Calculated properties

NbNi4Ag [F-43m] was studied in HSE06 (remark: doubtful: it includes the strain energy of another functional's geometry), where its ΔEf equals -0.01 eV per atom.
Within r²SCAN, AlGa2Pd4Sc [R-3m] is found to have a ΔEf of -0.82 eV per atom.
Within rVV10, LaP2Rh2 [P4/nmm] (remark: doubtful: it includes the strain energy of another functional's geometry) is found to have a ΔEf of -1.03 eV per atom.
NiSn3 [P63/m] was studied in optPBE-vdW (remark: doubtful: it includes the strain energy of another functional's geometry), where its ΔEf equals -0.01 eV per atom.
Within LDA, ordered BiSb2O4Br0.5Cl0.5 [I4/mmm] (remark: doubtful: it includes the strain energy of another functional's geometry) is found to have a ΔEf of -1.48 eV per atom.
Within MACE-MPA-0 (machine-learned potential), AgCo4MnSe3Te5 [Cm] is found to have a ΔEf of -0.22 eV per atom.
Al5Co2 [P63/mmc] was studied in LDA (remark: doubtful: it includes the strain energy of another functional's geometry), where its ΔEf equals -0.52 eV per atom. When it is measured, the formation enthalpy is -294 kJ/mol (ε).
Within AM05, AlCrIn2O6 [R3] (remark: doubtful: it includes the strain energy of another functional's geometry) is found to have a ΔEf of -1.97 eV per atom.